Calculated properties

We ran r2SCAN meta-GGA on tetragonal CoFeB [P4/mbm] and found that its volume is 9 Å³/atom.